crystal  case  method  remark  theoretical mean energy of the third-lowest impurity band in the gap (above the valence band edge) [eV]  theoretical bottom of the third-lowest impurity band in the gap (above the valence band edge) [eV]  theoretical top of the third-lowest impurity band in the gap (above the valence band edge) [eV]  filling of the third-lowest impurity band in the gap [%]  share on I of the third-lowest impurity band in the gap [%]  share on I's neighbors of the third-lowest impurity band in the gap [%]
β-Ga2O3 (C2/m) with I on 5.56% of the O sites (3.2×10²¹ cm⁻³)  periodic array of neutral dopants, site beside 3 Ga (1 of them tetrahedral), at the undoped r2SCAN lattice, no spin-orbit coupling  TASK on r2SCAN geometries  not checked against measurements; the valence band edge is ill-defined  1.09  0.94  1.28  100  44  3